Computed values

Zr$_3$Si$_2$ [#127], (100) surface, 7.1-Å-thick slab by PET-OMat-S (machine-learned potential) => surface energy γ 2.06 J/m^2
Al$_2$AsBi [#160], (11-20) surface, 6.4-Å-thick slab by PET-MAD-S 1.6 (machine-learned potential) => surface energy γ 0.55 J/m^2
SrCu$_2$Sb$_2$ [#129], (100) surface, 6.8-Å-thick slab by DFT-PBE (remark: doubtful: it includes the strain energy of another functional's geometry) => surface energy γ 0.64 J/m^2
hafnia [#137], (100) surface, 9.0-Å-thick slab by PW91 (remark: doubtful: it includes the strain energy of another functional's geometry) => surface energy γ 1.58 J/m^2